Simulation summary

KF (Fm-3m) by SCAN -> theoretical E_g 6.84 eV [experimental value: band gap = 11.0 eV (rock-salt, approximate)]
cubic Li3Sb, uniaxial strain ∥ [111]: -1% by HSE06@PBE -> theoretical E_g 1.18 eV [experimental value: unstrained Li3Sb (β, Fm-3m): band gap = 1.25 eV]